First-principles data

We ran HISS on NiTi2 [I4/mmm] ((001) in-plane biaxial strain of +2.4%, no out-of-plane cell relaxation) and found that its calculated band gap is 0.0 eV.
We ran HSE06 on ordered Al0.5Ga1.5NP [P3m1] and found that its bulk modulus is 118 GPa.